Computed values

formula & space group & method & remark & mean electron mass [m_e] \\
\hline
Hf$_{2}$SiGeO$_{8}$ & I-4m2 & mBJ & doubtful & 1.79 \\